Calculations on an O atom (bonded to 2 Ga and 1 Zn; 3.84 Å from the defect) at an O vacancy (charge +2; the missing O was bonded to 1 In, 2 Ga and 1 Zn; nearest metals Ga at 2.2 Å, Ga at 2.2 Å, In at 2.3 Å, Zn at 2.7 Å and In at 3.3 Å) in amorphous form of InGaZnO4 with DFT (r2SCAN) (remark: such values missed their lab check; a learned potential made the glass) yield a ¹⁷O NMR quadrupolar coupling parameter C_Q of 5.52 MHz and an asymmetry parameter of the nuclear quadrupole interaction of 0.19.
With HSE06 on r²SCAN geometries, we obtain for an O atom (bonded to 2 In and 1 Ga at 1.85 to 2.19 Å) in amorphous In-Ga-Zn oxide (In:Ga:Zn = 2:1:1) (defect-free, quenched sample 7) (remark: such values missed their lab check; a learned potential made the glass) a ¹⁷O NMR quadrupolar coupling parameter C_Q of 5.43 MHz.
Calculations on an O atom (bonded to 1 In, 1 Ga and 2 Zn at 1.98 to 2.21 Å) in amorphous mixed oxide of indium, gallium and zinc in the atomic proportions 1:1:2 (defect-free, melt-quenched sample 2) with LAK on r²SCAN geometries (remark: such values missed their lab check; a learned potential made the glass) yield a ¹⁷O NMR quadrupolar coupling parameter C_Q of 1.52 MHz.
With DFT (r2SCAN), we obtain for an O atom (bonded to 3 Ga; 3.23 Å from the defect) at an O vacancy holding two H (charge +2; as one H on metal and a hydroxyl; the missing O was bonded to 2 Ga and 2 Zn; nearest metals Ga at 1.8 Å, Zn at 2.2 Å, Ga at 2.3 Å, Zn at 2.5 Å and Ga at 3.2 Å) in amorphous Ga-Zn oxide (Ga:Zn = 5:1) (remark: such values missed their lab check; a learned potential made the glass) a ¹⁷O NMR quadrupolar coupling parameter C_Q of 4.97 MHz and an asymmetry parameter of the nuclear quadrupole interaction of 0.71.
Calculations on an O atom (bonded to 2 In and 2 Zn; 3.05 Å from the defect) at an O vacancy holding two H (charge +2; as one H on metal and a hydroxyl; the missing O was bonded to 2 In and 2 Zn; nearest metals Zn at 1.9 Å, In at 2.0 Å, In at 2.3 Å, Zn at 3.0 Å and Zn at 3.5 Å) in amorphous In-Zn oxide (In:Zn = 1:2) with DFT (r2SCAN) (remark: such values missed their lab check; a learned potential made the glass) yield a ¹⁷O NMR quadrupolar coupling parameter C_Q of 2.17 MHz and an asymmetry parameter of the nuclear quadrupole interaction of 0.34.
Calculations on an O atom (bonded to 4 In at 2.06 to 2.32 Å) in amorphous In2O3 (defect-free, quenched sample 3) with r²SCAN with semicore states (remark: such values missed their lab check; a learned potential made the glass) yield a ¹⁷O NMR quadrupolar coupling parameter C_Q of -1.46 MHz.
Calculations on an O atom (bonded to 1 In, 1 Ga and 2 Zn at 1.84 to 2.38 Å) in amorphous mixed oxide of indium, gallium and zinc in the atomic proportions 2:1:3 (defect-free, melt-quenched sample 2) with DFT (r2SCAN) (remark: such values missed their lab check; a learned potential made the glass) yield a ¹⁷O NMR quadrupolar coupling parameter C_Q of 2.13 MHz and an asymmetry parameter of the nuclear quadrupole interaction of 0.63.
Calculations on an O atom (bonded to 1 Ga and 3 Zn at 1.87 to 2.11 Å) in amorphous mixed oxide of indium, gallium and zinc in the atomic proportions 1:3:6 (defect-free, melt-quenched sample 4) with HSE06 on r²SCAN geometries (remark: such values missed their lab check; a learned potential made the glass) yield a ¹⁷O NMR quadrupolar coupling parameter C_Q of -3.37 MHz.
With LAK on r²SCAN geometries, we obtain for an O atom (bonded to 3 In and 1 Ga; 3.97 Å from the defect) at an O vacancy (charge 0; the missing O was bonded to 3 In and 1 Zn; nearest metals Zn at 1.6 Å, In at 1.9 Å, In at 2.5 Å, In at 2.9 Å and In at 3.1 Å) in amorphous mixed oxide of indium, gallium and zinc in the atomic proportions 3:1:2 (remark: such values missed their lab check; a learned potential made the glass; it may ionize in a larger cell) a ¹⁷O NMR quadrupolar coupling parameter C_Q of 2.36 MHz.
With HSE06 on r²SCAN geometries, we obtain for an O atom (of a hydroxyl; neighbours In at 2.17 Å (which has 6 O), Ga at 2.17 Å (6 O), In at 2.34 Å (5 O); H at 0.979 Å; 0.98 Å from the defect) at an O vacancy holding two H (charge +2; as one H on metal and a hydroxyl; the missing O was bonded to 3 In; nearest metals In at 1.8 Å, In at 2.2 Å, In at 2.3 Å, In at 3.7 Å and In at 3.7 Å) in amorphous In-Ga oxide (In:Ga = 3:1) (remark: such values missed their lab check; a learned potential made the glass) a ¹⁷O NMR quadrupolar coupling parameter C_Q of -5.14 MHz and an asymmetry parameter of the nuclear quadrupole interaction of 0.16.
Calculations on an O atom (bonded to 2 Ga and 2 Zn; 2.80 Å from the defect) at interstitial H (charge +1; as a hydroxyl; nearest metals Zn at 2.3 Å, Ga at 2.4 Å, Ga at 2.8 Å, Zn at 3.0 Å and Zn at 3.1 Å) in amorphous Ga-Zn oxide (Ga:Zn = 1:2) with HSE06 on r²SCAN geometries (remark: such values missed their lab check; a learned potential made the glass; includes a lasting rearrangement of the glass) yield a ¹⁷O NMR quadrupolar coupling parameter C_Q of -2.74 MHz.
Calculations on an O atom (bonded to 3 In at 2.05 to 2.11 Å) in amorphous InZnO_x (In/Zn = 5/1) (defect-free, melt-quenched sample 2) with HSE06 on r²SCAN geometries (remark: such values missed their lab check; a learned potential made the glass) yield a ¹⁷O NMR quadrupolar coupling parameter C_Q of 5.71 MHz.